DFT results

Q: What does rev-vdW-DF2 give for ReMo2S5Te [Cm, monoclinic] (remark: doubtful: it includes the strain energy of another functional's geometry)?
A: The formation energy is -0.71 eV atom⁻¹.

Task: estimate the HSE06 hybrid DFT result for intermetallic ScNiCuAl [F-43m, cubic].
Answer: formation energy -0.53 eV atom⁻¹